DFT results

Q: What does LAK on r²SCAN geometries give for a Ga atom (bonded to 4 O at 1.79 to 1.89 Å) in amorphous phase of InGaZnO4 (3 K/ps quench) (defect-free, quenched sample 5) (remark: such values missed their lab check; a learned potential made the glass)?
A: The ⁷¹Ga quadrupole coupling C_Q (eQV_zz/h) is -20.1 MHz.